First-principles data

* IrNiRu2Cu2 (C2/m): MACE-MPA-0 (machine-learned potential) isotropic aggregate V_S 2.837 km/s, Debye temperature Θ_D from the average sound velocity 401.0 K
* K3NaCu4S4 (C2/m, #12): PET-MAD-S 1.6+D3(BJ) (machine-learned potential) isotropic aggregate V_S 2.875 km/s, Debye temperature Θ_D from the average sound velocity 349.1 K